crystal  symmetry  case  method  remark  result
Li5In4  P-3m1  (11-20) face, 7.1 Å film  DFT (PBEsol)  -  calculated band gap 0.00 eV
w-BN  P63mc  (10-10) surface, 11.0 Å film  PET-OMAD-S (machine-learned potential)  -  surface energy 2.28 J/m2
WTaO4  P-421m  neutral Ta vacancy, 24-atom cell, from the pure elements  optB88-vdW  doubtful: it includes the strain energy of another functional's geometry  defect formation energy 3.24 eV
3C-silicon carbide  -  (110) face, 6.2 Å film, hydrogen-capped  r2SCAN meta-GGA  -  ionization energy 5.36 eV
Bi3SbTe6  R3m  Ge_Bi center (site 2 of 3), 1 in 12  r2SCAN+rVV10  -  lattice constant a 4.333 Å; lattice constant c 62.41 Å; mean distance from the doped site to its 6 nearest neighbours 3.054 Å; change in volume per atom -1.732 %
body-centered cubic rubidium  -  -  DFT-LDA  -  density of states within about 0.4 eV of the Fermi level 0.900 states/eV per atom
BaPbTi2O6  Pmm2  H_i× center, 30-atom cell  DFT (PBEsol)  -  largest shift of a host atom 0.310 Å
Zn3S2Se  P3m1  Vac_Se× center (site 2 of 2), 36-atom cell  PBEsol+D3  -  calculated widest gap near the Fermi level 1.442 eV; calculated gap between filled and empty levels 1.442 eV
InGa3S4  P3m1  Vac_In× center, 32-atom cell  r2SCAN meta-GGA  -  largest spin moment on one atom 0.223 μB
indium bismuthide  F-43m  (110) face, 9.7 Å film  DFT (PBE)  -  calculated band gap 0.17 eV
Cs2TiGe3O9  P63/m  Vac_O× center (next to 2 Ge), 30-atom cell  DFT (PBE)  -  mean outward shift of the defect site's first shell of neighbours -0.222 Å; largest shift of a host atom 0.281 Å
TiVC2  R-3m  (11-20) surface, 4.5 Å film  MACE-MPA-0 (machine-learned potential)  -  surface energy 3.06 J/m2